Ca2ScO3 (#71); DFT-HSE06 (remark: without LO-TO splitting); highest Γ-point phonon frequency 432 cm⁻¹
ZnPt2In (#25); AM05 (remark: without LO-TO splitting); highest Γ-point phonon frequency 201 cm⁻¹
Hf2S3Se (#6), (100) biaxial strain, ε = -0.75%; CAM-B3LYP; calculated energy gap 4.1 eV
LiIrTe2 (#164); TASK; harmonic average of the effective mass of holes over crystal directions 0.384 mₑ